Computed values

Formula & Symmetry & Method & V/N [Å³/atom] \\
\hline
Al$_{2}$BiO$_{6}$Y & I$\bar{4}$2m & MACE-MPA-0 (machine-learned potential) & 10.8 \\